Simulation summary

r2SCAN gives Y2ScSnC (P4/mmm) an orbital-resolved DOS at E_F for Y 4d (eV⁻¹ per Y atom) of 0.66, an orbital-resolved DOS at E_F for Sc 3d (eV⁻¹ per Sc atom) of 0.85, an orbital-resolved DOS at E_F for Sn 5s (eV⁻¹ per Sn atom) of 0.003, an orbital-resolved DOS at E_F for Sn 5p (eV⁻¹ per Sn atom) of 0.016 and an orbital-resolved DOS at E_F for C 2p (eV⁻¹ per C atom) of 0.038.